DFT results

Rh3NiGa2 (space group P-3m1), +0.75% shear strain between [0001] and [11-20]
functional: r²SCAN
remark: without LO-TO splitting
top zone-centre optical mode: 244 cm⁻¹

Ba2ZnSeO6 (space group Fm-3m)
functional: GGA-PBEsol
remark: without LO-TO splitting
top zone-centre optical mode: 621 cm⁻¹